DFT results

rev-vdW-DF2 predicts that the reaction Rh(chd)* → Rh(cyclo[CH2CHCHCHCHCH])* + H* on Rh(211) (chd: 1,3-cyclohexadiene) (remark: this method puts whole depositions too far uphill) has a reaction energy (each species adsorbed separately) of -0.44 eV.

optB88-vdW//rev-vdW-DF2 predicts that the reaction AlH2(Cp)* → AlH(Cp)* + H* on Al-terminated θ-CuAl2(001) (remark: this method puts whole depositions too far uphill) has a reaction energy (each species adsorbed separately) of 0.15 eV.

rev-vdW-DF2 gives CH$_{3}$CH$_{2}$CHCH$_{2}$* -> CH$_{3}$CH$_{2}$CHCH* + H* on PtSi(011) with Si termination, in the b < a < c setting (remark: not checked against measurements) a reaction energy (each species adsorbed separately) of 0.30 eV.

optB88-vdW//rev-vdW-DF2 gives the reaction CHC* → CH* + C* on Al/Co-terminated CoAl(110) (remark: not checked against measurements) a reaction energy (each species adsorbed separately) of 0.17 eV.

optB88-vdW//r2SCAN+rVV10 gives the reaction Zr(NMe2)4 → C8H23N4Zr* + H* (by C-H scission; Zr(NMe2)4 = tetrakis(dimethylamido)zirconium) on clean (110) surface of tungsten (1.13 nm² cell) (remark: not checked against measurements) a reaction energy (from the separated reactants to the adsorbed products, with the surface annealed) of -4.19 eV.

HSE06-D3(BJ)//r2SCAN+rVV10 gives the reaction NH2* + EtOH → OEt* + NH3 (EtOH = ethanol) on amorphous Si3N4 with 4.3 NH2 and 4.3 NH per nm² (1.16 nm² cell) (remark: not checked against measurements; its edge-sharing tetrahedra may be unusually reactive; one patch of a glass that a learned potential made; the slab has a lower form) a reaction energy (from the separated reactants to the adsorbed products) of -1.20 eV, a reaction energy (from the separated reactants to the separated products) of -0.69 eV and a desorption energy of the gaseous product of 0.51 eV.

ωB97M-V//r2SCAN+rVV10 predicts that the reaction Ru(tmm)(CO)3 → Ru(tmm)(CO)2* + CO (Ru(tmm)(CO)3 = tricarbonyl(trimethylenemethane)ruthenium) on amorphous SiO$_{2}$ dried to 1.4 free OH per nm², with strained Si atoms exposed (1.45 nm² cell) (remark: not checked against measurements; one patch of a glass that a learned potential made; the slab has a lower form) has a reaction energy (from the separated reactants to the adsorbed products) of 0.48 eV, a reaction energy (from the separated reactants to the separated products) of 0.64 eV and a desorption energy of the gaseous product of 0.16 eV.

RPBE//rev-vdW-DF2 gives the dissociation step *COH → *OH + *C on the (110) facet of Mo (remark: not checked against measurements) a reaction energy (each species adsorbed separately) of -1.07 eV.

rev-vdW-DF2 predicts that CH$_{3}$NH* dissociation to CH$_{2}$NH* + H* at the (0001) surface of cobalt (remark: not checked against measurements) has a reaction energy (each species adsorbed separately) of -0.15 eV.

PBE0-D3(BJ) on r2SCAN+rVV10 geometries predicts that the reaction Si-CH3 + H2 → Si-H + CH4 of one molecule with one Si-CH3 bond in OSG (SiCOH) with two methyl groups per three Si atoms (modeled as Si$_{27}$C$_{18}$O$_{45}$H$_{54}$) (lowest found in a search over such bonds) (remark: the same calculation in r2SCAN+rVV10 missed its lab check on reaction energies; the glass is a bond-switching model) has a reaction energy (from the free gas and the empty glass, with the by-product removed to the gas, negative if favourable) of -0.20 eV.

rev-vdW-DF2 predicts that CH$_{4}$* → CH$_{3}$* + H* on Ir(111) already carrying 7.8 × 10¹⁴ CH/cm² (1.03 nm² cell) (remark: not checked against measurements) has a reaction energy (each species adsorbed separately) of 0.28 eV.

HSE06-D3(BJ)//r2SCAN+rVV10 predicts that the reaction O-H* + RuCp2 → O-Ru(C5H5)* + CpH (RuCp2 = bis(cyclopentadienyl)ruthenium) on amorphous HfO$_{2}$ with 6.7×10¹⁴ OH/cm² (1.19 nm² cell) (remark: not checked against measurements; one patch of a glass that a learned potential made) has a reaction energy (from the separated reactants to the adsorbed products) of 0.44 eV, a reaction energy (from the separated reactants to the separated products) of 1.58 eV, a reaction energy (from the separated reactants to the separated products, with the surface annealed) of 1.21 eV and a desorption energy of the gaseous product of 1.13 eV.

RPBE//rev-vdW-DF2 gives the reaction CH2C(C)CC* → CH2CCC* + C* on Ru(0001) (remark: not checked against measurements) a reaction energy (each species adsorbed separately) of -0.15 eV.

RPBE//rev-vdW-DF2 gives SiH$_{2}$I$_{2}$_ads → SiH$_{2}$I_ads + I_ads on silicon-terminated tetragonal WSi$_{2}$(112) (remark: not checked against measurements) a reaction energy (each species adsorbed separately) of -1.44 eV.

r2SCAN+rVV10//rev-vdW-DF2 predicts that the reaction TiBr4* + Si* → TiBr3* + SiBr* on Si-terminated TiSi(210) (axes b < c < a) (remark: this method puts whole depositions too far uphill) has a reaction energy (each species adsorbed separately) of 0.00 eV.

RPBE//rev-vdW-DF2 gives the loss of one H atom from adsorbed PH$_{3}$ to the Co/Si-terminated CoSi(100) surface, leaving PH$_{2}$* and H* (remark: not checked against measurements) a reaction energy (each species adsorbed separately) of 0.27 eV.

r2SCAN+rVV10 gives the reaction [C6H5S]* + MoCl5 → Cl* + [C6H5S]MoCl4 at a full inhibitor layer of benzenethiol (bound by PhSH + OH* → C6H5S* + H2O; 2.7 per nm²), less one molecule per cell, on amorphous Al$_{2}$O$_{3}$ with 7.2×10¹⁴ OH/cm² (1.11 nm² cell) (remark: not checked against measurements; one patch of a glass that a learned potential made; the slab has a lower form) a reaction energy (from the separated reactants to the adsorbed products) of -1.59 eV and a reaction energy (from the separated reactants to the separated products) of -0.73 eV.

r2SCAN+rVV10//rev-vdW-DF2 predicts that the elementary step SiH$_{2}$N(C(CH$_{3}$)(NCH(CH$_{3}$)$_{2}$))(CH(CH$_{3}$)$_{2}$)* → SiHN(C(CH$_{3}$)(NCH(CH$_{3}$)$_{2}$))(CH(CH$_{3}$)$_{2}$)* + H* over Cu(111) (remark: not checked against measurements) has a reaction energy (each species adsorbed separately) of 0.03 eV.

r2SCAN+rVV10 gives the etch step (*Si)Ge(OH)3 + H2O(g) → *SiH + Ge(OH)4(g) (H2O breaking the last Ge-Si back bond; once the site has reacted with 2 H2O) on Si$_{0.5}$Ge$_{0.5}$(100)(2×1) with two H per dimer (one on each atom) (at the Ge that starts bonded to O at 1.78, O at 1.79, O at 1.80 and Si at 2.39 Å, whose 2.39 Å bond breaks, 1.22 nm² cell) (remark: not checked against measurements; may include the relief of strain in an etched pit; one random arrangement of the alloy) a reaction energy (from the separated reactants to the separated products) of 0.14 eV, a reaction energy (from the separated reactants to the adsorbed products, before desorption) of -0.32 eV and a desorption energy of the gaseous product of 0.46 eV.

rev-vdW-DF2 gives the decomposition SiCH₃* ⟶ CH₃* + Si* over Si-terminated NbSi₂(101̄2) (remark: not checked against measurements) a reaction energy (each species adsorbed separately) of 0.23 eV.

rev-vdW-DF2//r2SCAN+rVV10 gives the reaction [C6H6N]* + HfCl4 → Cl* + [C6H6N]HfCl3 at a full inhibitor layer of aniline (bound by aniline + OH* → C6H6N* + H2O; 2.7 per nm²), less one molecule per cell, on amorphous TiO$_{2}$ with 4.1×10¹⁴ OH/cm² (1.46 nm² cell) (remark: not checked against measurements; one patch of a glass that a learned potential made) a reaction energy (from the separated reactants to the separated products) of 0.36 eV.

rev-vdW-DF2 predicts that the reaction MoO(OH)* → MoO* + OH* on Si-terminated hexagonal MoSi2(10-11) (remark: this method puts whole depositions too far uphill) has a reaction energy (each species adsorbed separately) of 0.26 eV.

rev-vdW-DF2 gives Ta(NH)Cl$_{3}$(ads) → TaNCl$_{3}$(ads) + H(ads) on ε-TaN(10$\bar{1}$1) (N termination) (remark: this method puts whole depositions too far uphill) a reaction energy (each species adsorbed separately) of -0.98 eV.

rev-vdW-DF2 gives cleavage of CHCHC* into CHC* and CH* on IrSi(011) terminated by Si (axis convention b < a < c) (remark: not checked against measurements) a reaction energy (each species adsorbed separately) of 1.19 eV.